L12 CoPt3, uniaxial strain ∥ [001]: +1%, transverse dimensions constant
functional: DFT-PBEsol
element-resolved orbital moment for the most magnetic element: 0.058 μ_B
E_strained − E_unstrained: 1.633 meV per atom
σ (uniaxial, tension positive): 3.638 GPa

CrRh3 (space group Pm-3m), under biaxial strain of -1% in the (001) plane
functional: DFT (LDA)
element-resolved orbital moment for the most magnetic element: -0.009 μ_B
E_strained − E_unstrained: 4.198 meV per atom
average in-plane normal stress (+ tensile, − compressive): -5.393 GPa

CoV (space group Pm-3m), uniaxial [110] strain of -1%
functional: DFT-PBEsol
element-resolved orbital moment for the most magnetic element: 0.037 μ_B
E_strained − E_unstrained: 0.666 meV per atom
σ (uniaxial, tension positive): -1.800 GPa

CoInMn2 (space group F-43m), under biaxial strain of +3.6% in the (001) plane
functional: DFT-PBEsol
remark: doubtful
element-resolved orbital moment for the most magnetic element: 0.015 μ_B
E_strained − E_unstrained: 12.82 meV per atom
average in-plane normal stress (+ tensile, − compressive): 3.850 GPa

Co3Nb (space group I4/mmm), pressurized to 4.5 GPa
functional: DFT-PBEsol
element-resolved orbital moment for the most magnetic element: 0.031 μ_B

GaNiPtRh (space group F-43m), under biaxial strain of +2.25% in the (110) plane
functional: DFT (LDA)
element-resolved orbital moment for the most magnetic element: 0.041 μ_B
E_strained − E_unstrained: 13.80 meV per atom
average in-plane normal stress (+ tensile, − compressive): 7.208 GPa

inverse Heusler CoFe2Si, under biaxial strain of +2% in the (001) plane
functional: DFT-PBEsol
element-resolved orbital moment for the most magnetic element: 0.033 μ_B
E_strained − E_unstrained: 6.611 meV per atom
average in-plane normal stress (+ tensile, − compressive): 5.223 GPa

Al4Co3 (space group I4/mmm), under biaxial strain of +1.5% in the (001) plane
functional: DFT-r2SCAN
remark: doubtful
element-resolved orbital moment for the most magnetic element: 0.044 μ_B
E_strained − E_unstrained: 3.508 meV per atom
average in-plane normal stress (+ tensile, − compressive): 2.975 GPa

AgCo (space group R-3m), pressurized to 2 GPa
functional: DFT (LDA)
element-resolved orbital moment for the most magnetic element: 0.092 μ_B

Heusler Fe2MnSi, +2% biaxial strain in (001), no Poisson relaxation
functional: DFT-PBEsol
element-resolved orbital moment for the most magnetic element: 0.017 μ_B
E_strained − E_unstrained: 13.12 meV per atom
average in-plane normal stress (+ tensile, − compressive): 9.844 GPa

CoCu2 (space group P-3m1), under biaxial strain of +3% in the (0001) plane
functional: DFT-PBEsol
element-resolved orbital moment for the most magnetic element: 0.078 μ_B
E_strained − E_unstrained: 21.21 meV per atom
average in-plane normal stress (+ tensile, − compressive): 9.717 GPa

AlMnRuZr (space group F-43m), uniaxial [001] strain of +0.8%
functional: DFT-PBEsol
element-resolved orbital moment for the most magnetic element: 0.072 μ_B
E_strained − E_unstrained: 0.469 meV per atom
σ (uniaxial, tension positive): 1.289 GPa

MnTe (space group F-43m), -0.75% biaxial strain in the (111) plane
functional: DFT-PBEsol
element-resolved orbital moment for the most magnetic element: 0.032 μ_B
E_strained − E_unstrained: 0.624 meV per atom
average in-plane normal stress (+ tensile, − compressive): -0.383 GPa

Ni3Ag (space group Pmm2)
functional: DFT-PBEsol
element-resolved orbital moment for the most magnetic element: 0.051 μ_B

CoMnNbSi2 (space group I-4m2), lattice fixed to that of MnCoZrSi2
functional: DFT-r2SCAN
remark: doubtful
element-resolved orbital moment for the most magnetic element: 0.029 μ_B

CoRu2Sb (space group Fm-3m), under biaxial strain of +1% in the (111) plane
functional: DFT-PBEsol
element-resolved orbital moment for the most magnetic element: 0.146 μ_B
E_strained − E_unstrained: 3.336 meV per atom
average in-plane normal stress (+ tensile, − compressive): 3.920 GPa

GeMn3 (space group Pm-3m), uniaxial [001] strain of -3%
functional: WC
element-resolved orbital moment for the most magnetic element: 0.027 μ_B
E_strained − E_unstrained: 1.943 meV per atom
σ (uniaxial, tension positive): -1.765 GPa

MnS2 (space group P-3m1), +3.6% biaxial strain in (0001), no Poisson relaxation
functional: DFT (LDA)
element-resolved orbital moment for the most magnetic element: 0.004 μ_B
E_strained − E_unstrained: 15.20 meV per atom
average in-plane normal stress (+ tensile, − compressive): 4.873 GPa

FeS (space group P-6m2)
functional: DFT (LDA)
remark: not the ground state
element-resolved orbital moment for the most magnetic element: 0.062 μ_B

tetragonal Heusler MnRh2Sb
functional: DFT-PBEsol
element-resolved orbital moment for the most magnetic element: 0.036 μ_B
νH: 0.330
polycrystalline P-wave velocity: 5.303 km s⁻¹
isotropic aggregate VS: 2.672 km s⁻¹
elastic-constant Debye temperature TD: 362.8 K

MnAgCuAl (space group F-43m), +2% biaxial strain in the (001) plane, other dimensions held
functional: DFT (LDA)
element-resolved orbital moment for the most magnetic element: 0.010 μ_B

FePdPt2 (space group Pmmm), lattice fixed to that of FePt2Ni
functional: rVV10
element-resolved orbital moment for the most magnetic element: 0.068 μ_B

CaFe2Si2 (space group I4/mmm), uniaxial [001] strain of -2%
functional: DFT-r2SCAN
remark: doubtful
element-resolved orbital moment for the most magnetic element: 0.055 μ_B
E_strained − E_unstrained: 3.023 meV per atom
σ (uniaxial, tension positive): -3.107 GPa

InMnNiRh (space group Pmmm)
functional: DFT-PBEsol
element-resolved orbital moment for the most magnetic element: 0.017 μ_B
GH: 69.30 GPa
Hill-averaged Young's modulus: 182.6 GPa
νH: 0.317
polycrystalline P-wave velocity: 5.171 km s⁻¹
isotropic aggregate VS: 2.675 km s⁻¹